Formula & Case & Theory & Remark & d_Ru-Cl (mean, added atom–substrate bonds) [angstrom] \\
\hline
hcp Ru(0001) with a Cl coverage of 4.0 atoms/nm², randomly deposited and annealed & mean of 2 samples, 101 Å² surface cell & r2SCAN meta-GGA & the samples are probably one ordered structure & 2.49 \\